1. HgZn4SSe4 in I-4m2: DFT-PBEsol (remark: without LO-TO splitting) top zone-centre optical mode 290 1/cm
2. trigonal ordered SnS₁.₅Te₀.₅ in P3m1, No. 156: rVV10 lowest q = 0 optical phonon frequency ν_opt (minus sign if imaginary) 22.98 1/cm
3. tetragonal MgBaSi in P4/nmm, No. 129: AM05 E_f -0.40 eV atom⁻¹
4. tetragonal ZnLu₂BaSe₅ in I4/mcm, No. 140: HISS calculated smallest direct gap 1.772 eV
5. tetragonal MnK₂Cl₄Br₂ in I4/mmm, No. 139: DFT-HSE06 magnetic moment 0.33 μB/atom
6. monoclinic CdAg₂SiSSe₃ in Cm, No. 8, (001)-plane biaxial strain: +1%: DFT-r2SCAN lowest q = 0 optical phonon frequency ν_opt (minus sign if imaginary) 29.78 1/cm
7. Al4As2PSb in I-4: PET-OMAD-S+D3(BJ) (machine-learned potential) incompressibility 71 GPa
8. hexagonal Ru₆YP₄ in P6̄m2, No. 187: MS-B86bl E_f -0.76 eV atom⁻¹
9. Ni2GeO4 in Fd-3m, at 16 GPa: DFT-r2SCAN cell volume per atom 9.3 A^3/atom
10. monoclinic Hg₂PbMgS₄ in Cm, No. 8: SevenNet-l3i5 (machine-learned potential) lowest q = 0 optical phonon frequency ν_opt (minus sign if imaginary) 21.74 1/cm
11. tetragonal ScYP₂ in P4/mmm, No. 123: BLYP cell volume per atom 21.9 A^3/atom
12. tetragonal Al₂CuHf in P4/mmm, No. 123: PET-OMat-S (machine-learned potential) cell volume per atom 16.1 A^3/atom
13. hexagonal SnPtLa in P6̄m2, No. 187, (112̄0)-plane biaxial strain: -2.4%: DFT-HSE06 calculated band gap 0.00 eV
14. tetragonal Al₄C₂SSe in I4̄, No. 82: DFT-PBEsol (remark: without LO-TO splitting) top zone-centre optical mode 757 1/cm
15. K3Na3SbAs2H3 in R3: SOGGA (remark: doubtful: it includes the strain energy of another functional's geometry) ΔH_mix relative to KNaSbH (P3m1) and KNaAsH (P3m1) 2.502 meV/atom
16. CaAgGe in P63/mmc: DFT-HSE06 calculated band gap 0.00 eV